[PBEsol] Sr2OTe [Cmcm], (110) surface, 8.1 Å film: E_surf = 0.61 J/m2
[LDA] Cd6SSe5 [Cmmm], (100) facet, t_film = 8.4 Å (remark: doubtful: it includes the strain energy of another functional's geometry): E_surf = 0.46 J/m2
[HSE06] Ge4C [C2/m], (110) facet, t_film = 3.6 Å (remark: doubtful: it includes the strain energy of another functional's geometry): E_surf = 0.77 J/m2
[r2SCAN] Hf4NO [P21/c], (110) surface, 9.3 Å film: E_surf = 2.37 J/m2
[LDA] YZr2Ga [Cmcm], (110) facet, t_film = 8.3 Å (remark: doubtful: it includes the strain energy of another functional's geometry): E_surf = 1.71 J/m2
[r2SCAN] Zr2FePd [P4/mmm], (110) facet, t_film = 4.5 Å: E_surf = 1.56 J/m2
[r2SCAN] Sc7Rh2Se2 [Imm2], (010) facet, t_film = 14.0 Å: E_surf = 1.85 J/m2
[r2SCAN+SOC] Y3Cu [P4/mmm], (110) surface, 12.2 Å film (remark: doubtful: it includes the strain energy of another functional's geometry): E_surf = 1.01 J/m2
[PET-OMAD-S (machine-learned potential)] Ag6ZnGa5 [C2/m], (010) facet, t_film = 4.4 Å: E_surf = 0.98 J/m2
[r2SCAN+SOC] Cs2ThH2S4 [P-1], (110) facet, t_film = 13.1 Å (remark: doubtful: it includes the strain energy of another functional's geometry): E_surf = 0.36 J/m2
[PBEsol] YScIrZn [F-43m], (110) facet, t_film = 7.1 Å: E_surf = 1.30 J/m2
[HISS] SrHOCl [P6_3mc], (11-20) facet, t_film = 6.2 Å (remark: doubtful: it includes the strain energy of another functional's geometry): E_surf = 0.46 J/m2
[PBEsol] La3AuZn2 [P4/mmm], (110) facet, t_film = 10.5 Å: E_surf = 0.89 J/m2
[HISS] InGaO2 [R-3m], (11-20) surface, 4.5 Å film (remark: doubtful: it includes the strain energy of another functional's geometry): E_surf = 1.40 J/m2
[SG4] Y3Sc7 [C2/m], (110) facet, t_film = 9.0 Å (remark: doubtful: it includes the strain energy of another functional's geometry): E_surf = 1.28 J/m2
[HSE06] Pd2Te3 [R-3c], (10-11) facet, t_film = 11.5 Å (remark: doubtful: it includes the strain energy of another functional's geometry): E_surf = 0.42 J/m2
[EAM (force field)] Au3Cu [R-3m], (11-20) facet, t_film = 7.1 Å: E_surf = 1.24 J/m2
[r2SCAN] MgAg2SiTe4 [I-42m], (100) facet, t_film = 15.7 Å: E_surf = 0.46 J/m2
[OFR2] CoSn4 [P4/nbm], (100) facet, t_film = 12.4 Å (remark: doubtful: it includes the strain energy of another functional's geometry): E_surf = 0.90 J/m2
[SOGGA] Au4Cu [I4/mmm], (101) surface, 5.7 Å film (remark: doubtful: it includes the strain energy of another functional's geometry): E_surf = 1.20 J/m2 [measured: Cu0.2Au0.8 (alloy): mean surface energy = 1.14 J/m² (1123 K)]
[HSE06] Mn2IrN [P-6m2], (11-20) facet, t_film = 11.9 Å (remark: doubtful: it includes the strain energy of another functional's geometry): E_surf = -3.91 J/m2
[HSE06] Cu2ZnSnSeTe3 [Cm], (010) facet, t_film = 4.2 Å (remark: doubtful: it includes the strain energy of another functional's geometry): E_surf = 0.34 J/m2
[HSE06] Hf2FeIn [P4/mmm], (110) facet, t_film = 4.3 Å (remark: doubtful: it includes the strain energy of another functional's geometry): E_surf = 1.59 J/m2
[r2SCAN] Nb3MoCN2 [Immm], (100) facet, t_film = 4.4 Å: E_surf = 1.62 J/m2
[HSE06] ScHfAg [Pnma], (001) surface, 6.0 Å film (remark: doubtful: it includes the strain energy of another functional's geometry): E_surf = 2.20 J/m2
[HSE12s] tetragonal double perovskite strontium zinc tungstate, (100) facet, t_film = 5.5 Å (remark: doubtful: it includes the strain energy of another functional's geometry): E_surf = 0.92 J/m2
[r2SCAN+SOC] Rh3Pt [P6_3/mmc], (0001) facet, t_film = 8.8 Å: E_surf = 1.99 J/m2
[HSE06] PtCu [Pmc2_1], (110) facet, t_film = 11.4 Å (remark: doubtful: it includes the strain energy of another functional's geometry): E_surf = 1.85 J/m2
[PBEsol] SrMgLaIn [P4mm], (110) facet, t_film = 5.6 Å: E_surf = 0.71 J/m2
[optPBE-vdW] BaAgSeF [P4/nmm], (100) facet, t_film = 8.6 Å (remark: doubtful: it includes the strain energy of another functional's geometry): E_surf = 0.69 J/m2
[r2SCAN] PtCu2Al [C2/m], (010) facet, t_film = 4.2 Å: E_surf = 2.02 J/m2
[r2SCAN+D3(BJ)] CaIn2Ir4Ge4 [I-42m], (001) facet, t_film = 13.1 Å: E_surf = 2.10 J/m2